Calculated properties

Within r2SCAN, the (010) surface of Hf3Mo2Pd (space group Cmmm) (13.7 Å film) is found to have an E<sub>vac</sub> − E<sub>F</sub> of 4.50 eV.
Within SCAN, Nb-site Te (Te<sub>Nb</sub>) in trigonal LN (doped with 25% tellurium) (remark: doubtful) is found to have a total spin moment m<sub>s</sub> of the cell of 0.920 μ_B.
Within r2SCAN+SOC, neutral antisite Nb on the Sc sublattice (Nb<sub>Sc</sub>) (site 2 of 2) in Sc<sub>3</sub>TaNb<sub>2</sub>C<sub>6</sub> (scandium tantalum niobium carbide) (space group C2/m) (relative to the pure elements, supercell of 36 atoms) (remark: doubtful: it includes the strain energy of another functional's geometry) is found to have a defect formation enthalpy ΔH<sub>f</sub> of -0.10 eV.
Sr-site Lu (Lu<sub>Sr</sub>) in SrH<sub>4</sub>N<sub>2</sub> (space group Fddd) (1/4 substitution) was studied in HSE06, where its calculated maximum bandgap in the neighbourhood of the Fermi energy equals 3.403 eV and its calculated energy gap between occupied and unoccupied states equals 0.000 eV.
Within GAM, a (010)-oriented surface of Ag<sub>2</sub>Au<sub>2</sub>AsF (space group Fdd2) (film thickness 7.1 Å) (remark: doubtful: it includes the strain energy of another functional's geometry) is found to have a surface energy per unit area of -0.18 J m-2.
Within HSE06, a (001)-oriented surface of pyrite-type lead(IV) oxide (film thickness 5.4 Å) (remark: doubtful: it includes the strain energy of another functional's geometry) is found to have a surface energy per unit area of 0.97 J m-2.
Within LDA, a neutral La-site vacancy (V<sub>La</sub>) (next to 7 Sn) in intermetallic La<sub>4</sub>AlSn<sub>3</sub> (space group Pmm2) (cell size N<sub>atoms</sub> = 32) is found to have a density of states within about 0.4 eV of the Fermi energy of 0.835 states/eV per atom.
TiV5 (space group C2/m) was studied in MEAM (force field), where its volume per atom equals 14.4 A^3/atom.
Within PBEsol, neutral H in an interstitial position (H<sub>i</sub>) in BeHg<sub>3</sub>S<sub>4</sub> (beryllium mercury sulfide) (space group Cm) (relative to the pure elements, supercell of 32 atoms) is found to have a defect formation enthalpy ΔH<sub>f</sub> of 0.86 eV.
Within PET-MAD-S 1.6 (machine-learned potential), Na<sub>5</sub>H<sub>4</sub>F (space group C2/m) (remark: without LO-TO splitting) is found to have an ω<sub>max</sub>(Γ) of 888 cm^-1.
A neutral H-site vacancy (V<sub>H</sub>) in BaP<sub>2</sub>O<sub>4</sub>H<sub>4</sub> (space group Ccce) (cell size N<sub>atoms</sub> = 44) was studied in r2SCAN+D3(BJ), where its total spin moment m<sub>s</sub> of the cell equals 1 μ_B and its largest local magnetic moment (spin contribution) equals 0.113 μ_B.
A neutral Sn interstitial in CaIn2SnTe4 (space group P2/m) (32-atom cell, from the pure elements) was studied in HSE06 (remark: doubtful: it includes the strain energy of another functional's geometry), where its defect formation enthalpy ΔH<sub>f</sub> equals 0.96 eV.